Simulation summary

Ni3Fe5 (Cmmm), (110) slab, top layer a half-occupied layer of FeNi, then Fe by r²SCAN -> average surface stress (fxx + fyy)/2 (positive in tension) 1.2 N/m
AuAgTeSe3 (P2_1/m), V_{Se}, site 2e at 0.4 0.25 0.35, in the growth that favours it most by r2SCAN+rVV10 with HSE06 band edges (remark: further charges may be stable) -> formation energy (EF = Eg/2) 1.37 eV
InGaZnO4 (IGZO) (P2/m), nearest-neighbor F_{i}–Sn_{In} pair, an ordered alloy by HSE06 (remark: Sn_In–F_i(0) is lower with its parts further apart; Sn_In–F_i can rearrange into a lower defect; shallow levels aren't counted) -> min. stable charge state 0 e
ordered In0.25Al0.75N (Cm), V_{Al}, site 2a at 0.75 0 0.09, in equilibrium with the phases into which the crystal would decompose by r2SCAN with HSE06 band edges (remark: further charges may be stable) -> formation energy in the +3 charge state with the Fermi level at the valence band maximum 4.15 eV, formation energy in the +2 charge state with the Fermi level at the valence band maximum 4.55 eV, formation energy in the 0 charge state with the Fermi level at the valence band maximum 5.91 eV, formation energy in the -1 charge state with the Fermi level at the valence band maximum 7.24 eV, formation energy in the -2 charge state with the Fermi level at the valence band maximum 9.05 eV, formation energy in the -3 charge state with the Fermi level at the valence band maximum 11.53 eV
ZrMgN2 (I4_1/amd), N_{i} by r2SCAN with HSE06 band edges (remark: further charges may be stable) -> zero-phonon energy for hole capture at a centre of charge 0 0.81 eV, relaxation energy E_rel (hole capture, initial charge 0) 0.59 eV, ⟨ħω⟩ (h⁺ capture, initial q = 0) 69 meV, lower bound on the electron–phonon coupling strength (Huang–Rhys S) for hole capture at defect charge 0 8.6, classical barrier ΔEb for non-radiative hole capture in the 0 charge state 0.02 eV
Co4MgSc5 (P4/mmm), (101) slab, top layer Co, then Sc and Co by r²SCAN -> average surface stress (fxx + fyy)/2 (positive in tension) 0.9 N/m
Ti1.5Zr0.5S (Pnnm), randomly mixed alloy by r²SCAN -> heat of formation -1.19 eV per atom
Y5BiTe5 (C2/m), (101) surface, ending in Y5BiTe5 over Y5BiTe5 by r2SCAN+rVV10 -> average surface stress (fxx + fyy)/2 (positive in tension) 1.0 N/m
Ga2Te5 (digallium pentatelluride) (I4/m) by r2SCAN+rVV10 -> NN Ga–Te separation 2.64 Å, Te–Te nearest-neighbor distance 3.03 Å
BN, Fe migration by the interstitial mechanism, hexagonal, charge +1, unpaired electrons: 3 by CCSD(T) embedded in RPA+ (remark: this method missed its lab check) -> hopping barrier within the (0 0 1) plane 0.48 eV
SnS2 (tin disulfide) (Fd-3m), Nb_{Sn} by DD-RSH-CAM (remark: further charges may be stable) -> transition level ε(+1/0) measured from the VBM 1.41 eV, transition level ε(+1/0) measured down from the CBM 1.10 eV, transition level ε(0/−1) measured from the VBM 1.83 eV, transition level ε(0/−1) measured down from the CBM 0.68 eV
Si5O(PO4)6 (silicon oxide phosphate) (R-3), As_{Si}, site 6c at 0 0 0.18 by HSE06 -> transition level ε(+1/−1) measured from the VBM 3.86 eV, transition level ε(+1/−1) measured down from the CBM 3.99 eV
wurtzite-stannite copper zinc germanium sulfide, Cr_{Zn} by r2SCAN with HSE06 band edges -> transition level ε(+1/0) measured from the VBM 0.61 eV, transition level ε(+1/0) measured down from the CBM 1.16 eV, transition level ε(0/−1) measured from the VBM 1.42 eV, transition level ε(0/−1) measured down from the CBM 0.35 eV
Fe4CaRbAs4 (P4/mmm), (101) slab, top layer As, then As and Fe by r²SCAN -> surface relaxation Δz of the outer As atoms (relative to the slab center, outward positive) -0.09 Å
Cu2CaS2 (P-3m1), H_{i}, in the growth that favours it most by r2SCAN with HSE06 band edges -> formation energy (EF = Eg/2) 2.19 eV
Y7LaO12 (C2/c), Zr_{La}, in the growth that favours it most by r2SCAN with HSE06 band edges (remark: further charges may be stable) -> formation energy in the +1 charge state with the Fermi level at the valence band maximum -4.12 eV, formation energy in the -1 charge state with the Fermi level at the valence band maximum 6.03 eV
AlGaTe3 (Cc), Te_{Ga} by DD-RSH-CAM (remark: further charges may be stable) -> transition level ε(+3/+1) measured from the VBM 0.18 eV, transition level ε(+3/+1) measured down from the CBM 1.43 eV, transition level ε(+1/0) measured from the VBM 0.49 eV, transition level ε(+1/0) measured down from the CBM 1.12 eV, transition level ε(0/−1) measured from the VBM 0.62 eV, transition level ε(0/−1) measured down from the CBM 0.99 eV
Sn3Ni4Sb (Pmm2), (010) slab, top layer 2 Sn, then 2 Ni by r²SCAN -> WF 3.92 eV
Mo3NaSe3 (P6_3/m), (11-20) slab, top layer Se (out of MoSe), then Se, Mo (out of MoSe) and Mo by r²SCAN -> WF 4.06 eV
HfP2S6 (Fdd2), V_{S}, site 16b at 0.01 0.22 0.99 by r2SCAN+rVV10 with HSE06 band edges (remark: further charges may be stable; From another starting structure this defect rearranged the whole cell, so a lower form exists, its energies are upper limits, and its levels may be wrong) -> no. of unpaired e⁻ (charge +1) 1, no. of unpaired e⁻ (charge 0) 0.00
Hf0.367Ti0.633S3 (P2_1/m), randomly mixed alloy by r2SCAN+rVV10 -> average first-neighbour Hf–S interatomic distance 2.61 Å, average first-neighbour Ti–S interatomic distance 2.53 Å
Cu3SiO4 (I-42m), (114) slab, top layer a half-occupied layer of Cu, then CuSiO by r²SCAN -> WF 5.18 eV
Cs2RbFeC6N6 (P2_1/c), (10-1) slab, top layer N, then C, N and N, from the bulk band edges by HSE06 -> IP 7.99 eV
CuLuO2 (P6_3/mmc), (10-11) slab, top layer a half-occupied layer of Lu, then O, from the bulk band edges by HSE06 -> electron affinity 0.04 eV